Task: estimate the GGA-PBEsol result for CdYAl (space group P63/mmc).
Answer: density of states within about 0.2 eV of the Fermi level 0.699 states/eV per atom, shear modulus (Hill average) 47.03 GPa, Young's modulus (Hill average) 115.9 GPa, elastic constant C11 149.3 GPa, elastic constant C12 46.33 GPa and elastic constant C13 47.74 GPa

Task: estimate the GGA-PBEsol result for monoclinic Ge2BiAsSe5 (space group #8).
Answer: lowest optical phonon at the zone centre (negative if imaginary) -92.82 cm⁻¹